{"formula": "Ta3V3FeIr", "sg": "R3", "xc": "AM05", "remark": "doubtful: it includes the strain energy of another functional's geometry", "mixing enthalpy with respect to Pm-3 V6FeIr and Pm-3 Ta6FeIr [meV per atom]": 26.57}
{"formula": "AlB2(10-11) slab", "sg": "P6/mmm", "case": "10.2 Å thick film", "xc": "optB88-vdW", "work function [eV]": 4.3}
{"formula": "Hf3Ag2", "sg": "I4/mmm", "xc": "HSE06 hybrid DFT", "V/N [Å3/atom]": 20}
{"formula": "Zr8NO2", "sg": "P-3m1", "xc": "DFT-LDA", "density of states within about 0.4 eV of the Fermi energy [states/eV per atom]": 0.786}
{"formula": "CuCd2GaS4(010) slab", "sg": "Cm", "case": "3.9 Å thick film", "xc": "DFT (PBEsol)", "ionisation energy [eV]": 5.4}
{"formula": "Bi5SbSe2Te7", "sg": "Cm", "xc": "HSE06+D3", "calculated band gap [eV]": 0.6}
{"formula": "CsScUSe5", "sg": "Cmcm", "xc": "r2SCAN meta-GGA", "density of states within about 0.4 eV of the Fermi energy [states/eV per atom]": 0.205, "spin polarization near E_F [%]": 99.42, "largest local magnetic moment (spin contribution) [Bohr magnetons]": 1.988}
{"formula": "Ba2Zn3In4Sn", "sg": "P-4m2", "xc": "DFT (PBEsol)", "ΔH_f [eV per atom]": -0.4}
{"formula": "Sc4AlN3", "sg": "P6_3/mmc", "case": "Si at the Al position, 25% Si-doped", "xc": "DFT-LDA", "density of states within about 0.4 eV of the Fermi energy [states/eV per atom]": 0.256}
{"formula": "CoSn", "case": "(10-10) thin film, ca. 10 Å thick", "xc": "r2SCAN meta-GGA", "density of states within about 0.2 eV of the Fermi energy [states/eV per atom]": 1.026}
{"formula": "LaIr2GeSi", "sg": "I4mm", "case": "neutral Ge vacancy, 25-atom cell, from the pure elements", "xc": "PET-OMat-S (machine-learned potential)", "defect formation enthalpy ΔH_f [eV]": 2.5}
{"formula": "YSc3GeBiTe2", "sg": "Pm", "xc": "PET-MAD-S 1.6 (machine-learned potential)", "V/N [Å3/atom]": 26}
{"formula": "Ba2SrCaO4", "sg": "P4/mmm", "xc": "DFT (PBEsol)", "remark": "doubtful", "harmonic average of the effective mass of holes over crystal directions [mₑ]": 0.839}
{"formula": "VSn2", "sg": "I4/mcm", "xc": "HSEsol", "density of states within about 0.2 eV of the Fermi energy [states/eV per atom]": 0.508}
{"formula": "Ti6RuCu5", "sg": "Cmm2", "case": "(010) surface, 13.1 Å film", "xc": "r2SCAN meta-GGA", "mean nearest-neighbor separation [Å]": 2.509, "film thickness t from the outermost nuclear positions [Å]": 11.00, "shortest nearest-neighbor distance [Å]": 2.336}
{"formula": "BaMg3(110) slab", "sg": "Fm-3m", "case": "5.5 Å thick film", "xc": "DFT-LDA", "remark": "doubtful: it includes the strain energy of another functional's geometry", "surface formation energy [J/m²]": 0.6}
{"formula": "double perovskite In2MnNiO6(010) slab", "case": "10.6 Å thick film", "xc": "vdW-DF2", "electron affinity χ [eV]": 5.6}
{"formula": "Zr4Os", "sg": "P-1", "xc": "PET-OMAD-S (machine-learned potential)", "shear modulus (VRH average) [GPa]": 44.26, "VRH Young's modulus [GPa]": 116.3, "polycrystalline Poisson's ratio ν (Hill average)": 0.314, "isotropic aggregate V_P [km s⁻¹]": 4.215, "transverse sound velocity v_t of the polycrystalline aggregate [km s⁻¹]": 2.196, "Debye temperature (elastic) [K]": 269.1}
{"formula": "Y2FeGa6(111) slab", "sg": "Fm-3m", "case": "14.8 Å thick film", "xc": "r2SCAN meta-GGA", "magnetic moment per atom [μB/atom]": 0.3}
{"formula": "CdZn2S3", "sg": "Imm2", "xc": "r2SCAN meta-GGA", "a [Å]": 3.898, "b lattice parameter [Å]": 11.76, "unit-cell parameter c [Å]": 5.580}
{"formula": "padmaite (PdBiSe)", "xc": "DFT (PBEsol)", "density of states within about 0.4 eV of the Fermi energy [states/eV per atom]": 0.412}
{"formula": "W2ReO9", "sg": "Cmmm", "xc": "r2SCAN meta-GGA", "density of states within about 0.4 eV of the Fermi energy [states/eV per atom]": 0.152}
{"formula": "MnRu2Sn", "sg": "Fm-3m", "case": "(110) surface, 6.5 Å film", "xc": "HSE06 hybrid DFT", "remark": "not the ground state; doubtful", "spin polarization near E_F [%]": 32.53}
{"formula": "Zr7TaC4N4", "sg": "Pm", "xc": "DFT (PBEsol)", "density of states within about 0.4 eV of the Fermi energy [states/eV per atom]": 0.321, "shear modulus (VRH average) [GPa]": 153.4, "VRH Young's modulus [GPa]": 383.6, "polycrystalline Poisson's ratio ν (Hill average)": 0.250}
{"formula": "MoPt8(110) slab", "sg": "I4/mmm", "case": "11.8 Å thick film", "xc": "r2SCAN meta-GGA", "calculated band gap [eV]": 0.0}
{"formula": "Pt4MgGa5", "sg": "Cm", "xc": "DFT (PBEsol)", "ΔH_f [eV per atom]": -0.7}
{"formula": "RbMgSbBr6(11-20) slab", "sg": "P312", "case": "7.1 Å thick film", "xc": "SOGGA", "ionisation energy [eV]": 6.7}
{"formula": "PbZnTe2", "sg": "P3m1", "case": "two-dimensional crystal, layer number N = 1", "xc": "rVV10", "remark": "doubtful", "ionisation energy [eV]": 5.7}
{"formula": "RbLi2AcBi2(11-20) slab", "sg": "P-3m1", "case": "4.9 Å thick film", "xc": "HSE06 hybrid DFT", "ionisation energy [eV]": 3.5}
{"formula": "La2AsSe", "sg": "Pmmn", "case": "Ge at the As position, 1/8 substitution", "xc": "r2SCAN meta-GGA", "density of states within about 0.4 eV of the Fermi energy [states/eV per atom]": 0.368}
{"formula": "Fe9Al7In5", "sg": "P1", "xc": "r2SCAN meta-GGA", "density of states within about 0.4 eV of the Fermi energy [states/eV per atom]": 0.412, "spin polarization near E_F [%]": -38.54, "largest local magnetic moment (spin contribution) [Bohr magnetons]": 2.642, "mixing enthalpy with respect to C2/m Fe3Al4 and C2/m Fe3In4 [meV per atom]": 65.20}
{"formula": "Na6CdGe2(010) slab", "sg": "C2/m", "case": "10.4 Å thick film", "xc": "MGGAC", "ionisation energy [eV]": 3.3}